Within transition-state theory on RPBE with r2SCAN+rVV10's prefactor, an Mo self-adatom at a close-packed step on Mo(110), Cu impurities filling alternate edge positions (remark: the same calculation in r2SCAN+rVV10 missed its lab check on barriers; the adatom is metastable, as it's lower once it enters or rearranges the surface; the added element's arrangement is assumed) is found to have a k_edge per path for hopping along the step foot (T = 25 °C) of 14 s⁻¹, a k_edge per path for hopping along the step foot (T = 100 °C) of 2700 s⁻¹, a k_edge per path for hopping along the step foot (T = 250 °C) of 1e+06 s⁻¹ and a k_edge per path for hopping along the step foot (T = 400 °C) of 2.7e+07 s⁻¹. Within transition-state theory on r2SCAN+rVV10, a lone copper adatom at an A step on Cu(111) whose edge has aluminum in every second site (remark: this method missed its lab check on barriers; the added element's arrangement is assumed) is found to have a k_edge per path for hopping along the step foot (T = 25 °C) of 980000 s⁻¹, a k_edge per path for hopping along the step foot (T = 100 °C) of 2.1e+07 s⁻¹, a k_edge per path for hopping along the step foot (T = 250 °C) of 6.7e+08 s⁻¹ and a k_edge per path for hopping along the step foot (T = 400 °C) of 4.6e+09 s⁻¹. Within transition-state theory on RPBE with PBEsol's prefactor, a homoepitaxial Ru adatom at the A step of Ru(0001) (square microfacet, Ti in every third edge site) (remark: the same calculation in r2SCAN+rVV10 missed its lab check on barriers; the adatom is metastable, as it's lower once it enters or rearranges the surface; the added element's arrangement is assumed) is found to have a k_edge per path for hopping along the step foot (T = 25 °C) of 1.6e-06 s⁻¹, a k_edge per path for hopping along the step foot (T = 100 °C) of 0.0080 s⁻¹, a k_edge per path for hopping along the step foot (T = 250 °C) of 130 s⁻¹ and a k_edge per path for hopping along the step foot (T = 400 °C) of 30000 s⁻¹. Within transition-state theory on RPBE with r2SCAN+rVV10's prefactor, a single Cu adatom at an A step (with a square microfacet) of Ir(111) (remark: the same calculation in r2SCAN+rVV10 missed its lab check on barriers) is found to have a k_edge per path for hopping along the step foot (T = 25 °C) of 2600 s⁻¹, a k_edge per path for hopping along the step foot (T = 100 °C) of 200000 s⁻¹, a k_edge per path for hopping along the step foot (T = 250 °C) of 2.9e+07 s⁻¹ and a k_edge per path for hopping along the step foot (T = 400 °C) of 4.6e+08 s⁻¹. a single Mo adatom at an A step (with a square microfacet) of Co(0001) was studied in transition-state theory on RPBE (remark: the same calculation in r2SCAN+rVV10 missed its lab check on barriers; functionals disagree on its spin), where its k_edge per path for hopping along the step foot (T = 25 °C) equals 5600 s⁻¹, its k_edge per path for hopping along the step foot (T = 100 °C) equals 330000 s⁻¹, its k_edge per path for hopping along the step foot (T = 250 °C) equals 3.4e+07 s⁻¹ and its k_edge per path for hopping along the step foot (T = 400 °C) equals 4.5e+08 s⁻¹. an isolated Cu atom adsorbed at the B-type ledge of Al(111) (triangular microfacet geometry) was studied in transition-state theory on RPBE with r2SCAN+rVV10's prefactor (remark: the same calculation in r2SCAN+rVV10 missed its lab check on barriers), where its k_edge per path for hopping along the step foot (T = 25 °C) equals 620000 s⁻¹, its k_edge per path for hopping along the step foot (T = 100 °C) equals 1.4e+07 s⁻¹, its k_edge per path for hopping along the step foot (T = 250 °C) equals 4.6e+08 s⁻¹ and its k_edge per path for hopping along the step foot (T = 400 °C) equals 3.2e+09 s⁻¹. Within transition-state theory on PBEsol, a single Ir adatom at a B step (with a triangular microfacet) of Rh(111) (remark: the same calculation in r2SCAN+rVV10 missed its lab check on barriers; the adatom is metastable, as it's lower once it enters or rearranges the surface) is found to have a k_edge per path for hopping along the step foot (T = 25 °C) of 0.0047 s⁻¹, a k_edge per path for hopping along the step foot (T = 100 °C) of 3.9 s⁻¹, a k_edge per path for hopping along the step foot (T = 250 °C) of 8000 s⁻¹ and a k_edge per path for hopping along the step foot (T = 400 °C) of 560000 s⁻¹.